crystal & symmetry & functional & onset of direct absorption at 1 per μm [eV] & calculated onset above band gap [eV] & onset of direct absorption at 10 per μm [eV] & direct absorption at 589 nm [per μm] & efficiency of an ideal solar cell 0.5 μm thick by direct absorption [%] \\
\hline
Rb3ICl2 & P-3m1, #164 & r²SCAN shifted to the HSE06 gap + SOC & 4.87 & 0.39 & 6.02 & 0.00 & 0.0 \\
rubidium thallium fluoride (Rb5TlF6) & C2/m, #12 & r²SCAN shifted to the HSE06 gap & 6.17 & 0.03 & 6.27 & 0.00 & 0.0 \\
sodium plutonium chloride (Na2PuCl5) & Cmcm, #63 & r²SCAN+rVV10 shifted to the HSE06 gap & 3.77 & 0.16 & 6.19 & 0.00 & 0.2 \\
CsH2I & Pmmn, #59 & r²SCAN+rVV10 shifted to the HSE06 gap & 5.47 & 0.09 & 5.81 & 0.00 & 0.0 \\
Ca2FeAsO6 & P4mm, #99 & r²SCAN+U shifted to the HSE06 gap & 4.14 & 0.24 & 4.49 & 0.00 & 0.0 \\
C10H6AgNO2 & P-1, #2 & r²SCAN+rVV10 shifted to the HSE06 gap & 3.23 & 0.22 & 4.33 & 0.00 & 2.1 \\
NaTlCuCl6 & C2 & r²SCAN+rVV10 shifted to the HSE06 gap & 3.40 & 0.43 & 4.28 & 0.00 & 1.9 \\
Rb4IBr3 & I4/mmm, #139 & r²SCAN+rVV10 shifted to the HSE06 gap & 5.24 & 0.03 & 6.13 & 0.00 & 0.0 \\
K3AcBi2S6 & C2/m & r²SCAN+rVV10 shifted to the HSE06 gap & 3.40 & 0.31 & 3.47 & 0.00 & 1.7 \\
AlCrO2Cl2 & Pmm2, #25 & r²SCAN+U+rVV10 shifted to the HSE06 gap & 3.99 & 0.03 & 4.31 & 0.00 & 0.0 \\
Ag2PbCl4 & C2/m & r²SCAN shifted to the HSE06 gap + SOC & 3.81 & 0.16 & 4.09 & 0.00 & 0.2 \\
calcium gallium fluoride (CaGaF5) & C2/c, #15 & r²SCAN shifted to the HSE06 gap & 8.84 & 0.38 & 9.52 & 0.00 & 0.0 \\
lanthanum sulfide (La2S3) & C2/m, #12 & r²SCAN+rVV10 shifted to the HSE06 gap & 3.25 & 0.32 & 3.37 & 0.00 & 2.5 \\
CaBO2(OH) & P21, #4 & r²SCAN shifted to the HSE06 gap & 7.18 & 0.78 & 8.45 & 0.00 & 0.0 \\
magnesium indium vanadium oxide (MgIn2VO6) & P1, #1 & r²SCAN+U shifted to the HSE06 gap & 2.83 & 0.17 & 4.55 & 0.00 & 5.0 \\
magnesium vanadium oxide (MgV2O6) & C2/m, #12 & r²SCAN shifted to the HSE06 gap & 4.42 & 0.21 & 4.64 & 0.00 & 0.0 \\